DFT results

| Crystal | Case | Functional | Remark | Result |
|---|---|---|---|---|
| CH₃OH adsorbate on Ru(101̄5) predosed with 0.6 p-cymene per square nanometre | 1.69 nm² cell, cymene: p-cymene | RPBE//rev-vdW-DF2 | the same calculation in rev-vdW-DF2 missed its lab check on clean surfaces; the search may have missed a lower arrangement of the layer | energy of adsorption (negative = exothermic) -0.30 eV |
| H2 adsorbed on fluorinated bixbyite Y2O3(111), with 3.1 bridging F per nm² | coverage 0.52 per nm², intact | RPBE-D3//r2SCAN+rVV10 | not checked against measurements | adsorption energy, defined as E(adsorbate/surface) − E(surface) − E(free adsorbate) -0.15 eV |
| DMA/ZrN(100), bare surface | molecularly adsorbed at 0.73 per nm² | vdW-DF2 | the same calculation in r2SCAN+rVV10 missed its lab check | adsorption energy, defined as E(adsorbate/surface) − E(surface) − E(free adsorbate) -1.05 eV |
| Zr(NMe2)4 adsorbed on α-cristobalite SiO2(101) with 4.9 F per nm² | coverage 0.61 per nm², intact | HSE06-D3//r2SCAN+rVV10 | not checked against measurements; at best metastable, as a reacted form is lower in r2SCAN+rVV10 | adsorption energy, defined as E(adsorbate/surface) − E(surface) − E(free adsorbate) -0.83 eV |
| Mo(PhEt)2 adsorbed on Mo(321) precovered with 5.4 CO per nm² | 1.67 nm² cell, PhEt: ethylbenzene | r2SCAN+rVV10//rev-vdW-DF2 | the same calculation in rev-vdW-DF2 missed its lab check on clean surfaces; an adsorbate's ring lies on the surface, and has nearly left its metal | energy of adsorption (negative = exothermic) -4.51 eV; ΔE_ads relative to the clean surface (positive = weaker adsorption) 1.87 eV |
| SiH₃CH₃ adsorbed on Si-terminated tetragonal MoSi₂(112) precovered with 4.0 N(CH₃)₂ per nm² | slab area 1.24 × 10⁻¹⁴ cm² per cell | RPBE//rev-vdW-DF2 | the same calculation in rev-vdW-DF2 missed its lab check on clean surfaces | energy of adsorption (negative = exothermic) 0.20 eV; ΔE_ads relative to the clean surface (positive = weaker adsorption) 0.06 eV |
| RuCp2 adsorbed on GaAs(100)-(2×2), ending in As dimers with one H each | molecularly adsorbed at 0.78 per nm² | rev-vdW-DF2//r2SCAN+rVV10 | not checked against measurements | adsorption energy, defined as E(adsorbate/surface) − E(surface) − E(free adsorbate) -0.57 eV |
| PF₃-precovered (1.8 nm⁻²), Si-terminated CoSi₂(111) with adsorbed SiH₃N(CH₃)₂ | slab area 1.12 × 10⁻¹⁴ cm² per cell | optB88-vdW//rev-vdW-DF2 | the same calculation in rev-vdW-DF2 missed its lab check on clean surfaces | energy of adsorption (negative = exothermic) -0.97 eV; ΔE_ads relative to the clean surface (positive = weaker adsorption) 0.07 eV |